DFT results

crystal, symmetry, method, calculated band gap [eV]
Cu6RhIr, P-6m2, r²SCAN, 0.00